Calculated properties

| formula | symmetry | theory | mean distance from the Mn site to its 8 nearest neighbours [Å] |
|---|---|---|---|
| Mn3WSb4 | P2/m | PBEsol | 2.689 |